First-principles data

Task: estimate the MACE-MPA-0 (machine-learned potential) result for La2Ni3Ge (P-6m2) (+1% biaxial strain in the (0001) plane, other dimensions held).
Answer: E_strain 2.557 meV/atom and avg. in-plane stress (+ = tension) 1.975 GPa

Task: estimate the r2SCANh result for SrOs2O6 (P-31m, trigonal) (under biaxial strain of +1.5% in the (0001) plane, other dimensions fixed).
Answer: E_strain 7.150 meV/atom and avg. in-plane stress (+ = tension) 5.458 GPa

Task: estimate the MACE-MPA-0 (machine-learned potential) result for Na2Ga2O2SSe (Pm, monoclinic) (+1% biaxial strain parallel to (001)).
Answer: E_strain 1.048 meV/atom and avg. in-plane stress (+ = tension) 0.840 GPa

Task: estimate the r²SCAN result for n = 2 Ruddlesden–Popper Sr3Ti2O7 (-0.8% biaxial strain parallel to (001)).
Answer: E_strain 1.665 meV/atom and avg. in-plane stress (+ = tension) -2.626 GPa

Q: What does PBEsol give for Cs2La2SSe3 (P3m1, trigonal) (under biaxial strain of +1.5% in the (0001) plane, other dimensions fixed)?
A: The E_strain is 3.970 meV/atom and the avg. in-plane stress (+ = tension) is 1.216 GPa.

Task: estimate the r2SCAN+D3(BJ) result for BaCu2O2 (I41/amd) (+6.75% shear strain between [001] and [100]).
Answer: E_strain 4.275 meV/atom and shear stress 1.276 GPa

Task: estimate the PBEsol result for β-lead(IV) oxide (P4_2/mnm, tetragonal) (+1.5% biaxial strain parallel to (110)).
Answer: E_strain 6.853 meV/atom and avg. in-plane stress (+ = tension) 4.975 GPa

Task: estimate the r2SCAN+SOC result for Al5P2AsSb2 (R3m, rhombohedral) (-3% biaxial strain parallel to (0001)).
Answer: E_strain 22.28 meV/atom and avg. in-plane stress (+ = tension) -5.078 GPa